DFT results

Formula  Symmetry  Case  Theory  Remark  Result
anatase TiO2  I41/amd  Li replacing Ti  HSE  this charge state isn't settled  r_min(Li–O), charge state q = -3 2.02 Å; Δr(Li) from the lattice site, q = -3 0.01 Å
MgAl2O4 spinel  Fd-3m  Li replacing Mg  r²SCAN  -  r_min(Li–O), charge state q = 0 1.87 Å; Δr(Li) from the lattice site, q = 0 0.28 Å
ZrO2  Pca21  Li replacing Zr  DD-RSH-CAM  -  r_min(Li–O), charge state q = +1 1.95 Å; Δr(Li) from the lattice site, q = +1 0.52 Å; r_min(Li–O), charge state q = 0 1.87 Å; Δr(Li) from the lattice site, q = 0 0.55 Å; r_min(Li–O), charge state q = -1 1.95 Å; Δr(Li) from the lattice site, q = -1 0.34 Å
wurtzite BeO  P63mc  interstitial Li  DD-RSH-CAM  -  r_min(Li–O), charge state q = +1 1.77 Å; r_min(Li–O), charge state q = 0 1.78 Å
t-HfO2  -  Li at an interstitial site  HSE  -  r_min(Li–O), charge state q = +1 1.93 Å
B-Ta2O5  C2/c  Li on Ta's site  DD-RSH-CAM  this charge state isn't settled  r_min(Li–O), charge state q = +2 1.86 Å; Δr(Li) from the lattice site, q = +2 0.62 Å; r_min(Li–O), charge state q = +1 1.82 Å; Δr(Li) from the lattice site, q = +1 0.70 Å; r_min(Li–O), charge state q = 0 1.82 Å; Δr(Li) from the lattice site, q = 0 0.70 Å
alpha-quartz SiO2  -  Li replacing Si  r²SCAN  this charge state isn't settled  r_min(Li–O), charge state q = -2 1.82 Å; Δr(Li) from the lattice site, q = -2 0.16 Å; r_min(Li–O), charge state q = -3 1.87 Å; Δr(Li) from the lattice site, q = -3 0.23 Å
cuprite (Cu2O)  -  Li at an interstitial site  HSE  this charge state isn't settled  r_min(Li–O), charge state q = -1 2.02 Å